DFT-PBEsol gives a Ti atom occupying a Nb lattice site in Nb3Mo5 (No. 229) (on 1 of 12 sublattice sites) a density of states N(E) averaged over approximately EF ± 0.4 eV of 0.583 states/eV per atom.
DFT (r2SCAN) gives a Zr atom occupying a Ti lattice site (next to 1 Ru) in Ti4TaRu (No. 12) (on 1 of 24 sublattice sites) a density of states N(E) averaged over approximately EF ± 0.4 eV of 1.073 states/eV per atom.
DFT-PBEsol predicts that an As atom occupying a Ge lattice site in α-ThSi2-type LaGe2 (on 1 of 20 sublattice sites) has a density of states N(E) averaged over approximately EF ± 0.4 eV of 0.466 states/eV per atom.
DFT (r2SCAN) predicts that MoIr2Rh (Cmcm) has a lattice parameter a of 5.495 Å, a lattice parameter b of 9.488 Å and a lattice constant c of 4.374 Å.
MACE-MPA-0 (machine-learned potential) predicts that the neutral Pt self-interstitial in SrScPt2Zn (No. 119) (supercell size: 25 atoms, reference: pure elements) has an E_form of 0.80 eV.
MS-PBEl predicts that the (110) face of HfZr3Pd2 (No. 99) (4.7-Å-thick slab) has a density of states N(E) averaged over approximately EF ± 0.2 eV of 1.127 states/eV per atom.
MACE-MPA-0 (machine-learned potential) predicts that Mg8TaNb3O18 (No. 143) has a volume of 11.3 Å^3/atom.
HSE06+D3(BJ) gives the (010) face of LaCO (No. 12) (5.9-Å-thick slab) a valence band maximum below the vacuum level of 5.11 eV.
BEEF-vdW gives Cd4OSe2S (No. 7) a formation enthalpy of -0.73 eV per atom.
PET-OMat-S (machine-learned potential) gives Zr2MoSi6 (No. 21) (remark: without LO-TO splitting) a highest-frequency Γ mode without LO–TO splitting of 383 1/cm.
rVV10 predicts that an isolated sheet of CaTlBr3 (No. 11) (1L nanosheet) has an orientationally averaged effective hole mass (harmonic average) of 1.418 mₑ.
hybrid DFT (HSE06) gives the (010) face of TiMo8 (No. 12) (4.4-Å-thick slab) a density of states N(E) averaged over approximately EF ± 0.2 eV of 0.727 states/eV per atom.